## clean Si(001)-2×1, reaction SiH4(g) → SiH3* + H* (dissociative adsorption; SiH3 goes to the As atom and H to the Si atom) at the two atoms of one dimer (bare Si and bare As), 2.36 nm² cell
r2SCAN+rVV10 results
interatomic distance of the newly created Si-As bond in the reaction product: 2.36 Å
interatomic distance of the newly created H-Si bond in the reaction product: 1.49 Å

## adsorbate-free GaAs(110), reaction SiMe3(NMe2) → SiMe3* + NMe2* (dissociative adsorption), cell cross-section 1.35 nm² parallel to the surface
r2SCAN+rVV10 results
interatomic distance of the newly created Si-As bond in the reaction product: 2.38 Å
interatomic distance of the newly created N-Ga bond in the reaction product: 1.87 Å